Computed values

- Mo1 Re1 S2 Se2 (space group P-6m2), under biaxial strain of +1% in the (0001) plane: r2SCAN+D3(BJ) strain normal to the (0001) plane -0.857 %
- Cd2Zn3S5 (space group R3m), +2.4% biaxial strain in the (0001) plane: GGA-PBEsol strain normal to the (0001) plane -1.730 %
- Mo1 Se3 Te1 Zr1 (space group P3m1), under biaxial strain of -0.8% in the (0001) plane: r2SCAN+rVV10 strain normal to the (0001) plane 0.479 %
- calcite-type GaBO3 (space group R-3c), +1% biaxial strain in the (0001) plane: GGA-PBEsol strain normal to the (0001) plane -0.779 %
- δ-MoN (space group P63mc), under biaxial strain of -1% in the (0001) plane: GGA-PBE strain normal to the (0001) plane 0.591 %
- WMo2CrN4 (space group P3m1), -1% biaxial strain in the (0001) plane: GGA-PBE (remark: doubtful) strain normal to the (0001) plane 0.544 %
- As1 Ge1 P1 Zn1 (space group R3m), under biaxial strain of +2% in the (0001) plane: GGA-PBE strain normal to the (0001) plane -1.011 %
- Al4 Ni1 Pt3 (space group R3), under biaxial strain of +1% in the (0001) plane: GGA-PBEsol strain normal to the (0001) plane -0.904 %